Computed values

rubidium sodium uranium chloride Rb₂NaUCl₆ (P2₁/c)
functional: HSE06
calculated minimum vertical gap between the valence and conduction bands: 3.16 eV

C₁₆H₁₄N₂O₃ (P1̄)
functional: HSE06
calculated minimum vertical gap between the valence and conduction bands: 3.64 eV
calculated band gap with SOC: 3.64 eV

Mg₃SeS₂ (Immm)
functional: GW (G0W0@r²SCAN)
calculated minimum vertical gap between the valence and conduction bands: 4.22 eV
Z_VBM: 0.80
quasi-particle pole strength at the conduction band bottom: 0.82
calculated band gap with SOC: 4.17 eV
calculated spin-orbit-corrected direct band-gap energy: 4.22 eV

aluminum telluride Al₂Te₅ (Cmc2₁)
functional: HSE06
calculated minimum vertical gap between the valence and conduction bands: 1.73 eV
calculated band gap with SOC: 1.35 eV
calculated spin-orbit-corrected direct band-gap energy: 1.46 eV

cesium strontium iodide CsSrI₃ (Cmcm)
functional: HSE06
calculated minimum vertical gap between the valence and conduction bands: 4.91 eV
calculated band gap with SOC: 4.43 eV
calculated spin-orbit-corrected direct band-gap energy: 4.63 eV

terbium silver chromium oxide TbAgCr₂O₈ (I4̄m2)
functional: HSE06
remark: 4f levels left out
calculated minimum vertical gap between the valence and conduction bands: 2.38 eV

Sr₅GeBi₂ (Pnma)
functional: HSE06
calculated minimum vertical gap between the valence and conduction bands: 0.58 eV
calculated band gap with SOC: 0.36 eV
calculated spin-orbit-corrected direct band-gap energy: 0.36 eV

barium zinc molybdenum nitride Ba₂ZnMoN₄ (Pmmn)
functional: HSE06
calculated minimum vertical gap between the valence and conduction bands: 2.10 eV
calculated band gap with SOC: 2.11 eV